| Crystal | System | Method | Remark | Result |
|---|---|---|---|---|
| oxygen interstitial close to the amorphous ZrO<sub>2</sub>/amorphous Al<sub>2</sub>O<sub>3</sub> interface | a-Al<sub>2</sub>O<sub>3</sub>, 0.2 Å from interface 2, neighbours 1 Al + 1 O + 2 Zr at q = 0, 1 Al + 2 Zr at q = -2 | HSE06 | one site in one model; not converged with the cell's size; this method missed its lab check | transition level above valence band of amorphous ZrO2 (0/-2) 2.09 eV; transition level below conduction band of amorphous ZrO2 (0/-2) 2.97 eV; transition level above valence band of amorphous Al2O3 (0/-2) 1.70 eV; transition level below conduction band of amorphous Al2O3 (0/-2) 3.74 eV |
| oxygen interstitial close to the amorphous ZrO<sub>2</sub>/amorphous SiO<sub>2</sub> interface | site in a-ZrO<sub>2</sub> at 0.6 Å from interface no. 1, bound to 2 O in the +2 state and to 2 Si plus 1 Zr in the -2 state | HISS | one site in one model; a metastable level in HSE06; the defect moves or rebonds away from this site; the same calculation in HSE06 missed its lab check | transition level above valence band of amorphous ZrO2 (+1/0) 2.09 eV |